| formula | space group | functional | lowest optical phonon at the zone centre (negative if imaginary) [cm⁻¹] |
|---|---|---|---|
| Re1 S1 Se1 | No. 160 | optB88-vdW | 160.8 |
| In2 N5 Sc3 | No. 139 | SevenNet-0 (machine-learned potential) | 90.38 |
| AlB4As5 | Fmm2 | GFN1-xTB (tight binding) | -329.9 |
| Co2GaAl | P4/mmm | DFT-PBE | 184.0 |